Q: What does PET-OMat-S (machine-learned potential) give for a neutral missing Sn atom in Ir₂NiSc₃Sn₃ [#157] (27-atom cell, from the pure elements)?
A: The energy of formation is 2.38 eV.

Task: estimate the OFR2 result for Ga₃GePd₄ [#146].
Answer: near-Fermi-level density of states (DOS, window half-width ≈ 0.4 eV) 0.240 states/eV per atom

Q: What does HSE06 give for Al₄AsPSb₂ [#8]?
A: The shortest interatomic distance is 2.387 Å.

Q: What does PBEsol+D3(BJ) give for a P-for-O substitution (site 3 of 3) in Ba₃La₄O₉ [#146] (1 in 18) (remark: doubtful: it includes the strain energy of another functional's geometry)?
A: The substitution energy is 5.49 eV.

Q: What does rMS-RPBEl give for Pb7STe6 [P-1]?
A: The calculated largest spacing between adjacent energy levels near the Fermi level is 0.718 eV and the calculated electronic gap between occupied and empty levels is 0.718 eV.

Task: estimate the HISS result for Al₃GeIrSnY₃ [#143].
Answer: near-Fermi-level density of states (DOS, window half-width ≈ 0.4 eV) 0.213 states/eV per atom

Task: estimate the HISS result for Ca₃Co₄Si₄ [#121].
Answer: near-Fermi-level density of states (DOS, window half-width ≈ 0.4 eV) 0.401 states/eV per atom

Q: What does r²SCAN give for Cu₂MgSc [#194]?
A: The calculated E_g is 0.00 eV.

Task: estimate the vdW-DF-cx result for a neutral O vacancy (site 4 of 8) in Mg3Ga2GeO8 [Cm] (28-atom cell, from the pure elements) (remark: doubtful: it includes the strain energy of another functional's geometry).
Answer: energy of formation 5.88 eV

Task: estimate the HSE06 result for a (100) film of CaNiCN (about 9 Å thick (on the ordered crystal's own axes)).
Answer: work function φ 2.70 eV

Task: estimate the vdW-DF2 result for B₂Ga₃P₃Sb₂ [#160].
Answer: near-Fermi-level density of states (DOS, window half-width ≈ 0.2 eV) 0.102 states/eV per atom

Task: estimate the PBEsol result for BaO₅RhSr₂ [#71].
Answer: near-Fermi-level density of states (DOS, window half-width ≈ 0.4 eV) 0.421 states/eV per atom, DOS spin polarization near E_F -2.51 % and largest local spin magnetic moment μ_spin 0.084 μB

Task: estimate the PBEsol+D3(BJ) result for Bi3AsSe3O4 [Amm2] (remark: doubtful: it includes the strain energy of another functional's geometry).
Answer: mixing enthalpy with respect to Amm2 Bi₄Se₃O₄ and Amm2 As₄Se₃O₄ 1.480 meV/atom

Task: estimate the HSE06 result for HfSc₂Zn₆Zr₃ [#107].
Answer: heat of formation -0.31 eV atom⁻¹

Task: estimate the PBEsol result for a (001) slab of Pt₂Ta [#62] (8.5 Å film).
Answer: surface energy per unit area 2.44 J m-2

Task: estimate the MS-PBEl result for GeNi₃RuSi [#6] (remark: doubtful: it includes the strain energy of another functional's geometry).
Answer: heat of formation -0.41 eV atom⁻¹

Task: estimate the r²SCAN result for a Hg-for-In substitution in Cu₃In [#194] (1 in 6).
Answer: substitution energy 0.56 eV

Task: estimate the MGGAC result for a (101) slab of AuCuPd₄ [#123] (10.7 Å film).
Answer: near-Fermi-level density of states (DOS, window half-width ≈ 0.2 eV) 1.123 states/eV per atom

Q: What does PET-OMAD-S (machine-learned potential) give for Na substituting for Ta in TaPd2 [Immm] (1 in 9)?
A: The substitution energy is 2.33 eV.

Task: estimate the r2SCAN+D3(BJ) result for Mo₂S₅Te₃W₂ [#6].
Answer: a-axis lattice constant 5.703 Å, cell parameter along the b axis 3.297 Å and length of lattice vector c 13.10 Å

Task: estimate the r2SCAN-L result for a neutral Pd interstitial in InPd₂SiSr [#129] (30-atom cell, from the pure elements) (remark: doubtful: it includes the strain energy of another functional's geometry).
Answer: energy of formation 0.98 eV

Task: estimate the LDA result for a two-dimensional crystal of BrHSZr [#160] (1 layer) (remark: doubtful).
Answer: electron affinity 4.84 eV

Task: estimate the PBEsol result for a (001) film of AuAgIn (about 9 Å thick, with Ni for the outermost Au).
Answer: mean nearest-neighbour distance 2.547 Å, thickness d from the bottommost to the topmost atom 6.160 Å and nearest-neighbour distance from a substitution site to the rest of the slab 2.528 Å

Q: What does PBEsol give for a neutral interstitial Cu atom in Cd₂K₃RbSn₂ [#6] (32-atom cell)?
A: The calculated electronic gap between occupied and empty levels is 0.000 eV.